First-principles data

formula & symmetry & case & method & remark & result \\
\hline
non-crystalline Ga-Zn oxide of metal composition Ga:Zn = 2:1 & - & Ga atom (bonded to 4 O; 3.52 Å from the defect) at interstitial H (charge +1; as a hydroxyl; nearest metals Ga at 2.4 Å, Zn at 2.5 Å, Ga at 2.7 Å, Ga at 2.8 Å and Zn at 2.8 Å) & r²SCAN & not checked against measurements; a learned potential made the glass; without the cell's charged background, about 0.2 eV higher per unit of positive charge; with the core hole its sign may differ & initial-state chemical shift of the Ga 1s binding energy from its mean in the defect-free film 0.29 eV; change in the atom's initial-state Ga 1s binding energy on introducing the defect 0.08 eV \\
α-aluminium oxide & R-3c & In replacing Al, defect charge -2, In in a relaxed off-site position, scattering by free carriers excluded, 1e20 defects per cm³ & HSE06 (partly with r2SCAN force constants) + T-matrix and Boltzmann transport & the same calculation in r2SCAN missed its lab check on dopants that give free carriers & ⟨τ$_{ph}$-def⁻¹⟩ at 2 THz (mass difference only) 1.1 ns⁻¹; ⟨τ$_{ph}$-def⁻¹⟩ at 3 THz (mass difference only) 9.2 ns⁻¹; ⟨τ$_{ph}$-def⁻¹⟩ at 4 THz (mass difference only) 82 ns⁻¹; ⟨τ$_{ph}$-def⁻¹⟩ at 6 THz (mass difference only) 150 ns⁻¹; ⟨τ$_{ph}$-def⁻¹⟩ at 8 THz (mass difference only) 76 ns⁻¹; ⟨τ$_{ph}$-def⁻¹⟩ at 12 THz (mass difference only) 41 ns⁻¹ \\
reaction MoCp(CO)2(NO)* → MoCp(CO)(NO)* + CO* on Mo(110) precovered with 1.1 (Cp) per nm² & - & A = 1.75 nm² & harmonic transition-state theory on optB88-vdW//rev-vdW-DF2 & the same calculation in rev-vdW-DF2 missed its lab check on clean surfaces' barriers; the barrier may be too high, as the path starts above the reactants' lowest state; may be too fast, as any rise to the separated fragments isn't counted & log10 γ (reaction probability per gas-phase collision with the surface, no blocking by the layer, 300 °C) 0.0 \\
polar orthorhombic (Pca21) ZrO2 with Ge on 3.12% of the cation sites & - & stress-free, one quasi-random Zr31GeO64 cell & r2SCAN+rVV10 & not checked against measurements & mean high-frequency relative permittivity 5.03 \\
zinc(II) oxide & - & Zn-site vacancy adjacent to In replacing Zn, charge -1, atom: O with 2 Zn at 1.91 Å and 1 In at 1.99 Å, 2.0 Å from the defect & r2SCAN ΔSCF & such values missed their lab check & O 1s core-level shift relative to the perfect crystal -0.93 eV; initial-state contribution to the O 1s core-level shift relative to the perfect crystal -0.94 eV; final-state term of the O 1s CLS (referenced to the defect-free bulk) 0.01 eV \\
gaseous Mo(MeCp)(CO)2(NO) & - & name: dicarbonyl(methylcyclopentadienyl)(nitrosyl)molybdenum & ωB97X-D3(BJ) & - & shortest Mo–C bond length (central atom to ligand) 1.993 Å; center-to-ligand d$_{max}$(Mo–C) 2.379 Å; Mo–N interatomic distance 1.790 Å; angle subtended at Mo by two C atoms 90 °; smallest C-Mo-MeCp angle 120 degrees; largest C-Mo-MeCp angle 121 degrees \\
Ti(HCl)(NH$_{2}$)Cl$_{3}$ on N/Ti-terminated TiN(100) & - & - & RPBE//rev-vdW-DF2 & the same calculation in rev-vdW-DF2 missed its lab check & formation energy ΔE$_{f}$ with respect to solid titanium and gaseous HCl, NH$_{3}$ and H$_{2}$ -6.00 eV \\
H-loss channel forming CF$_{3}$SO$_{3}$⁻ in DEA to gaseous CF$_{3}$SO$_{3}$H & - & parent molecule: trifluoromethanesulfonic acid & ωB97M-V//ωB97X-D3(BJ) & not checked against measurements & 0 K thermochemical threshold energy -0.62 eV \\